Within PBEsol, B2 CoAl (Pm-3m) is found to have a D(E) averaged from about 0.2 eV below to about 0.2 eV above E_F of 0.481 states/eV per atom and a ⟨v_F⟩ of 3.087 10⁵ m/s.
yttrium aluminum iodide (YAlI4) (C2/m) was studied in r2SCAN+rVV10, where its atomic volume equals 40.0 Å³/atom.
Within PBEsol+D3, AgInSe2 (P3m1) is found to have a D(E) averaged from about 0.2 eV below to about 0.2 eV above E_F of 0.187 states/eV per atom and a ⟨v_F⟩ of 2.632 10⁵ m/s.
lithium scandium tin oxide (LiScSn2O6) (R3) (ε_[0001] = -1.2%, uniaxial) was studied in N12, where its computed E_g^dir equals 3.049 eV.
TaNi (P4/mmm) was studied in PBEsol, where its formation energy from the elements equals -0.17 eV/atom.
Within r2SCAN+rVV10, O8 Te2 W1 (P-3m1) is found to have a calculated density of 6.791 g cm⁻³, a lattice constant a of 6.098 Å and a mean distance between the tellurium site and the 4 closest atoms of 1.926 Å.
Within HSE06, rubidium chromium fluoride (RbCrF6) (R-3) (remark: doubtful) is found to have an atomic volume of 16.5 Å³/atom.
Within vdW-DF2, sodium scandium oxide (NaScO2) (R3m) is found to have a computed band gap of 3.95 eV.